Calculated properties

* A-type yttrium oxide [P-3m1]: r2SCAN meta-GGA ΔE_f -3.8 eV atom⁻¹; vs experimental value: Y2O3 (Ia-3): formation enthalpy -1907 kJ/mol (298 K)